Computed values

| compound | symmetry | method | result |
|---|---|---|---|
| La3GeC | Pmc21, orthorhombic | r2SCAN meta-GGA | electric field gradient (EFG) V_zz at germanium nuclei 5.89 ×10²¹ V/m²; Ge-site field-gradient asymmetry parameter 0.23; absolute value of the nuclear quadrupole coupling constant of germanium 27.9 MHz; highest ν_NQR(Ge) 4.63 MHz; electric field gradient (EFG) V_zz at carbon nuclei -0.16 ×10²¹ V/m²; C-site field-gradient asymmetry parameter 0.50 |
| Pd2PtAs | Cmcm, orthorhombic | r2SCAN meta-GGA | electric field gradient (EFG) V_zz at arsenic nuclei 1.29 ×10²¹ V/m²; As-site field-gradient asymmetry parameter 0.24; absolute value of the nuclear quadrupole coupling constant of arsenic 9.67 MHz; highest ν_NQR(As) 4.88 MHz |
| Rb4La3PuO8 | R-3m, rhombohedral | r2SCAN+U | electric field gradient (EFG) V_zz at lanthanum nuclei 20.1 ×10²¹ V/m²; La-site field-gradient asymmetry parameter 0.08; absolute value of the nuclear quadrupole coupling constant of lanthanum 100 MHz; highest ν_NQR(La) 21.4 MHz |
| Pa(SO4)2Cl | P-3m1, trigonal | r2SCAN meta-GGA | electric field gradient (EFG) V_zz at protactinium nuclei 46.5 ×10²¹ V/m²; Pa-site field-gradient asymmetry parameter 0.00; electric field gradient (EFG) V_zz at sulfur nuclei -5.20 ×10²¹ V/m²; S-site field-gradient asymmetry parameter 0.00; absolute value of the nuclear quadrupole coupling constant of sulfur 8.73 MHz; highest ν_NQR(S) 4.37 MHz |